Simulation summary

O vacancy in the interfacial region of orthorhombic Hf<sub>0.5</sub>Zr<sub>0.5</sub>O<sub>2</sub>(100) on amorphous SiO<sub>2</sub>, 0.4 Å from interface 2 on the o-Hf<sub>0.5</sub>Zr<sub>0.5</sub>O<sub>2</sub> side, site with 1 Hf and 1 Zr neighbours; HSE06 (remark: one site in one model; a metastable level; this method missed its lab check; includes rebonding); vertical level above valence band of orthorhombic Hf0.5Zr0.5O2 (charge +1 to +2): 2.53 eV; relaxation energy after the vertical transition (charge +1 to +2): 2.13 eV; mass-weighted displacement ΔQ between the charge states (+2/+1): 14.7 amu^½ Å